Computed values

Au<sub>2</sub>SiTe<sub>3</sub> (space group Cmc2<sub>1</sub>) was studied in HSE06+D3, where its crystallographic density D<sub>x</sub> equals 7.088 g/cm^3, its mean nearest-neighbor separation equals 2.536 angstrom, its length of lattice vector a equals 12.69 angstrom, its b equals 8.605 angstrom, its cell length c equals 6.906 angstrom and its average Te-site bond length (first coordination sphere) equals 2.556 angstrom.

Pd<sub>2</sub>TiO<sub>6</sub> (space group P-31m) was studied in GGA-PBEsol, where its V/N equals 10.2 A^3/atom.

SrLiP (space group P6<sub>3</sub>/mmc) was studied in GGA-PBEsol, where its onset of the high-absorption region (α ≥ 10/μm) equals 2.133 eV, its reflectance at 589 nm equals 36.43 %, its index of refraction n for 589 nm light equals 4.002, its k at 589 nm equals 0.402, its index of refraction n for 193 nm light equals 1.354 and its k at 193 nm equals 2.050.

Within HSE, SrAuZn2Ga (space group Imm2) (remark: without LO-TO splitting) is found to have an ω<sub>max</sub>(Γ) of 169 cm^-1.

Within LDA, Zr<sub>2</sub>CN<sub>4</sub> (space group P-3m1) is found to have a formation enthalpy of -1.40 eV per atom.

Within r²SCAN+rVV10, orthorhombic SrNi2SiGe (space group Fmm2, #42) is found to have a V/N of 17.0 A^3/atom.

Within PBEsol0, KIrSe2 (space group P-3m1) is found to have a calculated min. direct gap of 2.830 eV, a Voigt–Reuss–Hill shear modulus of 39.06 GPa, an isotropic Young's modulus in the Voigt–Reuss–Hill (VRH) scheme of 98.68 GPa, an elastic stiffness c11 of 151.9 GPa, an elastic stiffness c12 of 52.48 GPa and an elastic stiffness c13 of 36.13 GPa.

Within LDA, ZnLiSBr (space group P3m1) (remark: without LO-TO splitting) is found to have an ω<sub>max</sub>(Γ) of 437 cm^-1.